{"compound": "orthorhombic CN", "space_group": "Pnnm, orthorhombic", "method": "PBEsol", "volume [Å^3/atom]": 6.1}
{"compound": "cubic PdCu2Al", "space_group": "F-43m, cubic", "system": "(110) surface plane, film 8.3 angstroms in thickness", "method": "r2SCAN", "work function φ [eV]": 4.81}
{"compound": "RbScTl2Cl6", "space_group": "R3", "system": "Zn substituting for Tl (site 1 of 2), 25% Zn", "method": "HLE17", "total spin moment per cell [μ_B]": 1.021, "largest single-site spin moment (m_max) [μ_B]": 0.358}
{"compound": "Zr2AlN", "space_group": "R-3m", "system": "(11-20) surface, 9.6 Å film", "method": "PET-OMAD-S (machine-learned potential)", "surface energy σ [J m-2]": 2.00}
{"compound": "Ca2Au3Al4Si2", "space_group": "Cmmm", "method": "PBEsol", "remark": "without LO-TO splitting", "ω_max(Γ) [cm-1]": 391}
{"compound": "InAl3As2Sb2", "space_group": "P3m1", "system": "(11-20) surface, 8.5 Å film", "method": "HSE06", "CBM depth below vacuum [eV]": 3.62}
{"compound": "tetragonal CrCo3", "space_group": "P4/mmm, tetragonal", "system": "Ir dopant on a Co site (next to 8 Co and 4 Cr), site fraction 1/24", "method": "r2SCAN", "remark": "doubtful", "N(E) within ~0.4 eV of E_F [states/eV per atom]": 0.898, "spin polarization P close to the Fermi level [%]": -40.10, "total spin moment per cell [μ_B]": 39.68, "largest single-site spin moment (m_max) [μ_B]": 2.535}
{"compound": "tetragonal HfZr4C5", "space_group": "I4/mmm, tetragonal", "system": "neutral interstitial C, supercell size: 50 atoms, reference: pure elements", "method": "PET-MAD-S 1.6 (machine-learned potential)", "defect formation enthalpy ΔH_f [eV]": 2.85}
{"compound": "hexagonal URuSb", "space_group": "P-62m, hexagonal", "system": "Pt dopant on a Ru site (next to 3 Sb and 6 U), site fraction 1/9", "method": "LDA", "N(E) within ~0.4 eV of E_F [states/eV per atom]": 2.094, "spin polarization P close to the Fermi level [%]": 66.75, "total spin moment per cell [μ_B]": 19.55, "largest single-site spin moment (m_max) [μ_B]": 1.873}
{"compound": "BaSi4O9", "space_group": "P-6c2", "system": "Zn substituting for Si (6-fold site), 1 in 8", "method": "HSE06", "remark": "doubtful: it includes the strain energy of another functional's geometry", "ΔE_sub [eV]": 9.57}
{"compound": "ZnSbI", "space_group": "Cmcm", "system": "sheet, 2 layers", "method": "HSE06+D3", "IP [eV]": 5.25}
{"compound": "orthorhombic InAlBP3", "space_group": "Pmn21, orthorhombic", "system": "Sn dopant on an In site, site fraction 1/4", "method": "MACE-MPA-0+D3(BJ) (machine-learned potential)", "ΔE_sub [eV]": 0.06}
{"compound": "monoclinic Pd6CuGa5", "space_group": "P2/m, monoclinic", "system": "(001) surface plane, film 18.4 angstroms in thickness", "method": "HSE06", "work function φ [eV]": 4.73}
{"compound": "rhombohedral LaFe", "space_group": "R-3m, rhombohedral", "system": "Ca dopant on a La site, site fraction 1/14", "method": "PBEsol", "unit-cell parameter a [Å]": 3.936, "c lattice constant [Å]": 21.53, "doped-site bond distance d_avg, averaged over the 6 nearest neighbours [Å]": 2.990, "atomic volume change ΔΩ/Ω_0 [%]": 1.262}
{"compound": "tetragonal K4AgCl5", "space_group": "I4, tetragonal", "system": "(100) surface plane, film 9.5 angstroms in thickness", "method": "N12-SX", "CBM depth below vacuum [eV]": 1.55}
{"compound": "tetragonal Ag12Sn2BiSb", "space_group": "I4/mmm, tetragonal", "method": "PET-OMAD-S (machine-learned potential)", "bulk elastic modulus [GPa]": 91}
{"compound": "hexagonal TaCu2", "space_group": "P6/mmm, hexagonal", "method": "r2SCAN", "volume [Å^3/atom]": 13.5}
{"compound": "ScNbP", "space_group": "Pnma", "method": "vdW-DF3-opt1", "remark": "doubtful: it includes the strain energy of another functional's geometry", "ΔE_f [eV atom⁻¹]": -1.12}
{"compound": "In6GaAs7", "space_group": "R3m", "method": "PET-OMat-S (machine-learned potential)", "stiffness matrix element C44 [GPa]": 23.35, "ν (Hill average)": 0.270, "empirical-model Hv [GPa]": 4.001}
{"compound": "Pd9CuIn2", "space_group": "P4/mmm", "method": "r2SCAN", "unit-cell parameter a [Å]": 3.973, "c lattice constant [Å]": 11.68}
{"compound": "trigonal La4Au2Ag3", "space_group": "P-3m1, trigonal", "method": "PBEsol", "remark": "without LO-TO splitting", "ω_max(Γ) [cm-1]": 125}
{"compound": "Na2Pd3O4", "space_group": "Immm", "system": "Cu substituting for Pd (site 2 of 2), 1 in 12", "method": "r2SCAN", "ΔE_sub [eV]": -0.24}
{"compound": "orthorhombic ScPdCu", "space_group": "Cmcm, orthorhombic", "system": "neutral Pd vacancy, supercell size: 36 atoms, reference: pure elements", "method": "BEEF-vdW", "remark": "doubtful: it includes the strain energy of another functional's geometry", "defect formation enthalpy ΔH_f [eV]": 1.97}
{"compound": "tetragonal MoCo3Si5", "space_group": "I-4m2, tetragonal", "system": "neutral antisite Mo on the Si sublattice (site 3 of 3), supercell size: 36 atoms, reference: pure elements", "method": "optPBE-vdW", "remark": "doubtful: it includes the strain energy of another functional's geometry", "defect formation enthalpy ΔH_f [eV]": 1.33}
{"compound": "orthorhombic PuOsB4", "space_group": "Cmmm, orthorhombic", "system": "(010) surface plane, film 4.7 angstroms in thickness", "method": "PBEsol", "remark": "not the ground state", "N(E) within ~0.2 eV of E_F [states/eV per atom]": 1.381, "spin polarization P close to the Fermi level [%]": 73.24, "largest single-site spin moment (m_max) [μ_B]": 4.314}
{"compound": "rhombohedral Ga5P2Sb3", "space_group": "R3m, rhombohedral", "system": "(11-20) surface plane, film 8.3 angstroms in thickness", "method": "PBEsol", "IP [eV]": 4.79}
{"compound": "Fe7Ni2", "system": "(0001) slab, approximately 7 Å thick, {111} in cubic notation, with ruthenium replacing the outermost iron", "method": "LDA", "work function φ [eV]": 4.53}
{"compound": "orthorhombic GaAl4P4As", "space_group": "Imm2, orthorhombic", "system": "(100) surface plane, film 7.8 angstroms in thickness", "method": "HSE06", "IP [eV]": 6.11}
{"compound": "AgAuS2", "space_group": "P21/c", "system": "neutral S vacancy (site 1 of 2), 32-atom cell", "method": "HSE06", "theoretical largest gap near E_F [eV]": 0.729, "theoretical gap between the highest occupied and lowest unoccupied levels [eV]": 0.729}
{"compound": "hexagonal Pt2B", "space_group": "P63/mmc, hexagonal", "method": "PBEsol", "N(E) within ~0.4 eV of E_F [states/eV per atom]": 0.508}
{"compound": "rhombohedral VCoSi", "space_group": "R-3m, rhombohedral", "system": "(11-20) surface plane, film 7.5 angstroms in thickness", "method": "GAM", "remark": "doubtful", "work function φ [eV]": 4.30}
{"compound": "cubic Al4PN3", "space_group": "Pm-3m, cubic", "method": "r2SCAN", "D_calc [g/cm^3]": 3.634, "mean NN distance [Å]": 2.178, "unit-cell parameter a [Å]": 4.356, "average distance between N and its 6 nearest neighbours [Å]": 2.178, "average distance between P and its 6 nearest neighbours [Å]": 2.178}